Q: What does r2SCAN give for Ni$_{3}$Si [Pm$\bar{3}$m] (spin-orbit: if heavy)?
A: The phonon-limited resistivity at 300 K along the best direction in r2SCAN, with any correction for spin-orbit coupling is 36.36 μΩ cm, the ratio of the highest to the lowest resistivity by direction in r2SCAN, with any correction for spin-orbit coupling is 1.00, the phonon-limited resistivity at 77 K by Ziman's formula in r2SCAN, with any correction for spin-orbit coupling is 5.07 μΩ cm, the rise of the phonon-limited resistivity with temperature at 300 K in r2SCAN, with any correction for spin-orbit coupling is 0.375 % per K, the Drude lifetime of the electrons at 300 K in r2SCAN, with any correction for spin-orbit coupling is 34.7 fs and the plasma energy in r2SCAN, with any correction for spin-orbit coupling is 1.97 eV.